| Compound | Space group | Theory | Result |
|---|---|---|---|
| orthorhombic arsenic pentachloride | No. 59 | r²SCAN | computed energy band gap 1.7 eV |
| GeTe3I2 | P-3m1 | optB86b-vdW | magnetic moment 0.0 Bohr magnetons per atom |
| monoclinic Ag2Cd5In4Se12 | No. 4 | r²SCAN+rVV10 | formation energy per atom -0.6 eV/atom |
| trigonal Th2(CN2)N2 | No. 164 | r²SCAN | computed Eg (direct) 2.44 eV |